Simulation summary

B2GP-PLYP-D3(BJ)//ωB97X-D3(BJ) predicts that the reaction SnH₃(CH=CH2)(g) + e⁻ → SnH₃(g) + C₂H₃⁻(g) (remark: not checked against measurements) has a thermochemical reaction threshold ΔE(0 K) of 2.65 eV. r2SCAN-D4//ωB97X-D3(BJ) predicts that the gas-phase dissociative electron attachment e⁻ + Si(OH)(OMe)2 → Si(OH)(OMe) + OCH3⁻ (remark: not checked against measurements) has a thermochemical reaction threshold ΔE(0 K) of 1.52 eV.